| compound | symmetry | system | method | remark | result |
|---|---|---|---|---|---|
| orthorhombic MnFeNi2 | Pmmm, No. 47 | +1.2% shear strain between [010] and [001] | PBEsol | not the ground state | mean distance to the nearest neighbour 2.442 Å; shortest distance from Fe to its first shell of neighbours 2.442 Å; longest distance from Fe to its first shell of neighbours 2.490 Å |
| GeBi2SeTe3 | - | 2D slab | PBEsol | - | mean distance to the nearest neighbour 2.966 Å; height between the outermost atoms 10.83 Å; lattice constant a 4.203 Å; mean distance from the Bi site to its 6 nearest neighbours 3.045 Å |
| NbS2 | - | sheet | PBE | - | mean distance to the nearest neighbour 2.483 Å; height between the outermost atoms 3.078 Å; lattice constant a 3.376 Å; mean distance from the Nb site to its 6 nearest neighbours 2.483 Å |
| monoclinic Ni4SiGe3 | Pm, No. 6 | +1.5% uniaxial strain along [100], other dimensions held | PBE | - | mean distance to the nearest neighbour 2.349 Å; shortest distance from Ge to its first shell of neighbours 2.357 Å; longest distance from Ge to its first shell of neighbours 2.866 Å |